First-principles data

I(P) in zinc-blende gallium phosphide in F-43m, No. 216 was studied in HSE06, where its distance from the I atom to its nearest neighbour, Ga (charge +2) equals 2.74 Å, its displacement of the I atom from the lattice site (charge +2) equals 0.03 Å, its distance from the I atom to its nearest neighbour, Ga (charge +1) equals 2.74 Å, its displacement of the I atom from the lattice site (charge +1) equals 0.22 Å, its distance from the I atom to its nearest neighbour, Ga (charge 0) equals 2.74 Å and its displacement of the I atom from the lattice site (charge 0) equals 0.32 Å.